First-principles data

compound  system  functional  remark  result
adsorbate-free Co(0001) surface  ordered monolayer of the carboxylic acid C7H6O2 (R-COOH → RCOO* + ½ H2, R = phenyl), 3.81 molecules/nm², 2 per cell  rev-vdW-DF2  this kind of calculation missed its lab check; such changes were mostly too negative  change in work function on coating -1.60 eV
MoI2 on Mo(110) with 10.7 preadsorbed N atoms per nm²  cell cross-section 1.12 nm^2  rev-vdW-DF2  the surface itself rearranges; the layer has a lower arrangement that the search missed  net Bader charge on the adsorbate 0.86 e; work function change on adsorption -0.16 eV; highest harmonic wavenumber of the adsorbate 308 cm-1
a-In–Ga–Zn–O with cation ratio In:Ga:Zn = 1:3:6  O atom (neighbours Ga at 1.87 Å (which has 4 O), Ga at 1.91 Å (4 O), Ga at 1.91 Å (4 O)), undefected host, quenched structure no. 3  r²SCAN  not checked against measurements; a learned potential made the glass  initial-state O 1s binding-energy shift (relative to its element's mean in the defect-free film) 0.63 eV
amorphous Si3N4 with 4.3×10¹⁴ cm⁻² NH2 and 4.3×10¹⁴ cm⁻² NH  reaction [C2H3O2]* + HfCp(OMe)3 → OMe* + [C2H3O2]Hf(C5H5)(OMe)2 (HfCp(OMe)3 = (cyclopentadienyl)trimethoxohafnium) at a full inhibitor layer of acetic acid (bound by AcOH + NH2* → C2H3O2* + NH3; 4.3 per nm²), simulation cell cross-section 1.16 nm²  rev-vdW-DF2//r²SCAN+rVV10  not checked against measurements; a higher saddle may lie on the way; from a constrained structure, not a true saddle; its edge-sharing tetrahedra may be unusually reactive; one patch of a glass that a learned potential made; the slab has a lower form  transition-state energy (relative to the separated reactants) 0.78 eV; activation barrier (from the adsorbed state) 1.38 eV